According to r²SCAN+SOC, Au5In [P-6m2, hexagonal] has a volume of 18.2 Å³ per atom.
According to SevenNet-0 (machine-learned potential), Ta2WN3 [Amm2, orthorhombic] (remark: without LO-TO splitting) has a highest phonon wavenumber at q = 0 (without LO–TO splitting) of 489 cm^-1.